DFT results

With DFT-HSE06, we obtain for PdSrTe (P-6m2, hexagonal) (remark: doubtful: it includes the strain energy of another functional's geometry) a formation energy of -1.38 eV atom⁻¹.
Calculations on TiBe5 (P6/mmm, hexagonal) with PET-OMAD-S (machine-learned potential) yield a formation energy of -0.20 eV atom⁻¹.
With DFT-HSE06, we obtain for Li2RbF3 (I4/mmm, tetragonal) a formation energy of -2.93 eV atom⁻¹.
With r2SCAN+rVV10, we obtain for ordered Sc0.2In0.8N (I-4m2, tetragonal) a formation energy of -0.49 eV atom⁻¹.
Calculations on HfGe (Pnma, orthorhombic) with DFT (LDA) (remark: doubtful: it includes the strain energy of another functional's geometry) yield a formation energy of -0.73 eV atom⁻¹.
With DFT-r2SCAN, we obtain for In4AuNi3 (Im-3m, cubic) a formation energy of -0.04 eV atom⁻¹.
With DFT-PBEsol, we obtain for MgZnSSe (P4/mmm) a formation energy of -0.92 eV atom⁻¹.
Calculations on IrLaSiN (P4/nmm, tetragonal) with DFT-PBEsol yield a formation energy of -1.31 eV atom⁻¹.
With MACE-MPA-0 (machine-learned potential), we obtain for TiNb2Mg (P4/mmm, tetragonal) a formation energy of 0.13 eV atom⁻¹.
With rVV10, we obtain for HfZr2S3Te3 (Cm) a formation energy of -1.25 eV atom⁻¹.
With SCAN, we obtain for CuTaTi (P4/nmm, tetragonal) (remark: doubtful: it includes the strain energy of another functional's geometry) a formation energy of -0.09 eV atom⁻¹.
Calculations on calcium silicon nitride (I-42d, tetragonal) with DFT (LDA) (remark: doubtful: it includes the strain energy of another functional's geometry) yield a formation energy of -1.64 eV atom⁻¹.
With DFT-r2SCAN, we obtain for Sn2NiInPd (P3m1, trigonal) a formation energy of -0.20 eV atom⁻¹.
Calculations on ordered SrAg3Al1.5Ga0.5 (P-6m2, hexagonal) with MACE-MPA-0 (machine-learned potential) yield a formation energy of -0.24 eV atom⁻¹.
Calculations on Sc2SbTe (P-6m2, hexagonal) with DFT-HSE06 (remark: doubtful: it includes the strain energy of another functional's geometry) yield a formation energy of -1.27 eV atom⁻¹.
Calculations on Y2Ga2Se (R-3m) with BLYP (remark: doubtful: it includes the strain energy of another functional's geometry) yield a formation energy of -1.12 eV atom⁻¹.